interstitial O near the interface of monoclinic HfO2(001) on amorphous SiO2, 2.1 Å into the monoclinic HfO2 from interface 1, bonded to 1 O at charge +2, bonded to 1 Hf + 2 Si at charge -2 by HSE06 hybrid DFT (remark: one site in one model; includes a wider rearrangement of the stack; the defect moves or rebonds away from this site; not converged with the cell's size; this method missed its lab check) -> ε(0/-2) − E_VBM (monoclinic HfO2) 2.35 eV, E_C(m-HfO2) − E(0/-2) 3.33 eV, E_t − E_v (0/-2), a-SiO2 2.89 eV, trap level (0/-2) below E_C of a-SiO2 4.58 eV